Computed values

With BLYP, we obtain for NiPtF6 [#148] a highest spin magnetic moment among all atomic sites of 1.619 μB.

Calculations on the (010) surface of LiC2HO2 [P-1] (14.1 Å film) with HSE12 yield a CBM depth below vacuum of 2.68 eV.

With PET-OMAD-S (machine-learned potential), we obtain for a Ca3SnSe4(110) slab [#123] (8.8 Å thick layer) a surface formation energy of 0.38 J m⁻².

Calculations on V(Y)^× (site 2 of 2) in YScAlN3 [#156] (48 atoms per supercell) with HSE06 yield a calculated largest spacing between adjacent energy levels near the Fermi level of 1.224 eV and a calculated highest occupied to lowest unoccupied eigenvalue gap of 0.000 eV.

Calculations on CuNbSe3 [#148] with OFR2 yield a calculated E_gap of 0.00 eV.

Calculations on Ca2IrPd3Sn4 [P-4m2] with r2SCAN yield an electronic DOS in a window of about ±0.4 eV centered on the Fermi energy of 0.432 states/eV per atom.

With SevenNet-l3i5 (machine-learned potential), we obtain for a CsAgSe4(100) slab [#19] (8.6 Å thick layer) a surface formation energy of 0.12 J m⁻².

Calculations on Hg(Zn) in CaScZn4 [#216] (sublattice concentration 1/16) with SevenNet-l3i5 (machine-learned potential) yield a substitution energy E_sub of -0.11 eV.

With HSE06, we obtain for Ni(Pt) (site 1 of 4) in Pt9Zn2Sn [#123] (sublattice concentration 1/18) (remark: doubtful: it includes the strain energy of another functional's geometry) a substitution energy E_sub of 0.38 eV.

With r2SCAN+D3(BJ), we obtain for S(O) (4-fold site) in Ca2PtO4 [#65] (sublattice concentration 1/16) a calculated largest spacing between adjacent energy levels near the Fermi level of 1.503 eV and a calculated highest occupied to lowest unoccupied eigenvalue gap of 1.503 eV.

Calculations on Hf5In2 [P-1] with PBEsol yield an a of 3.104 Å, a b of 6.996 Å and a cell parameter along the c axis of 7.641 Å.

With PBEsol, we obtain for Ba2NiGe [#160] a minimum optical phonon frequency ω_min at the Γ point (imaginary modes negative) of 58.32 cm⁻¹.